Calculated properties

Compound, Symmetry, Case, Functional, Remark, Result
CaPdIn2, "Cmcm, #63", "(0 0 1) surface plane, t_film = 7.7 Å", r²SCAN+SOC, -, work function 3.9 eV
CrB-type ZrSi, -, "point defect Bi_Si, substitution level 1/12", PBEsol, -, density of states within about 0.4 eV of the Fermi level 0.403 states/eV per atom
NiSiP2, "P3m1, #156", "(11-20) surface plane, t_film = 6.9 Å", r²SCAN+rVV10, -, surface energy 1.3 J/m²
Zr2Pd3Te10, "P-1, #2", "point defect Vac_Te[0] (site 1 of 5), cell size N_atoms = 30", r²SCAN+D3(BJ), "doubtful: the average over energy may be far from the value at the Fermi level itself, and can even change the other way", density of states within about 0.4 eV of the Fermi level 0.433 states/eV per atom
ordered ZrIn0.5Al0.5, "I4/mmm, #139", "point defect Fe_Al, substitution level 1/8", PBEsol, doubtful, net spin moment of the cell 1.489 μB
Si5CGe4, "Cm, #8", "(0 1 0) surface plane, t_film = 5.6 Å", PBEsol, doubtful, work function 4.9 eV
Ir2RhCo3, "P3m1, #156", "(11-20) surface plane, t_film = 6.6 Å", MACE-MPA-0 (machine-learned potential), -, surface energy 2.4 J/m²
ordered In0.5Al0.5As0.625Sb0.375, "Cm, #8", "point defect P_As (site 3 of 5), substitution level 1/10", r²SCAN, -, calculated widest gap near the Fermi level 0.504 eV; calculated gap between filled and empty levels 0.504 eV
TiMo8, "C2/m, #12", -, PET-OMat-S (machine-learned potential), -, volume 16 Å³ per atom
Ag2Au7Cu, "Pm, #6", -, r²SCAN, -, volume 17 Å³ per atom
Ga3AlN2P2, Cm, -, r²SCAN, -, lattice constant a 6.100 Å; lattice constant b 3.520 Å; lattice constant c 11.79 Å; density 4.344 g/cm³; mean distance to the nearest neighbour 2.050 Å; mean distance from Ga to its nearest neighbour 2.059 Å
Ti2Pd3, "Cmcm, #63", "(1 0 0) surface plane, t_film = 14.1 Å", HSE06, -, work function 4.8 eV
Au4Ag3Al, P4/mmm, -, PBEsol, -, lowest optical phonon at the zone centre (negative if imaginary) 40.80 cm⁻¹
In2B2As3Sb, "Cm, #8", "(0 1 0) surface plane, t_film = 5.6 Å", EV93, -, density of states within about 0.2 eV of the Fermi level 0.225 states/eV per atom
ScIrCoSn, "F-43m, #216", "(1 1 0) surface plane, t_film = 6.7 Å", r²SCAN+rVV10, doubtful: it includes the strain energy of another functional's geometry, surface energy 1.9 J/m²
Zr2TiZn3, P4/mmm, "(101) surface, 12.2 Å film", WC, doubtful: it includes the strain energy of another functional's geometry, surface energy 2.1 J/m²
Zr3AlN, "Cmcm, #63", "point defect Hf_Zr (14-fold site), 8.33% Hf-doped", rev-vdW-DF2, -, density of states within about 0.4 eV of the Fermi level 0.618 states/eV per atom
Sc7BiTe2Se2, "P1, #1", distant pair, r²SCAN, -, density of states within about 0.4 eV of the Fermi level 0.807 states/eV per atom
NaC, "Immm, #71", "point defect Mg_Na, substitution level 1/16", r²SCAN, -, lattice constant a 4.068 Å; lattice constant b 5.318 Å; lattice constant c 6.307 Å; mean distance from the doped site to its 6 nearest neighbours 2.385 Å; change in volume per atom -3.042 %
Ti2Nb3Ru5, "C2/m, #12", "(1 0 0) surface plane, t_film = 19.4 Å", HSEsol, -, work function 4.0 eV
PdCuZn2, "P4/mmm, #123", "point defect Cu_Zn[0], 32-atom simulation cell, with respect to the elemental phases", rev-vdW-DF2, doubtful: it includes the strain energy of another functional's geometry, formation energy 0.2 eV
Ba4TeSeH4, "Cmmm, #65", -, PBEsol, -, volume 25 Å³ per atom
PbAl2ZrO6, "P-3m1, #164", "(10-10) surface plane, t_film = 9.0 Å", vdW-DF3-opt2, -, electron affinity 3.0 eV
Na2IrO4, "C2/m, #12", -, vdW-DF-cx, -, net magnetic moment 0.1 μB per atom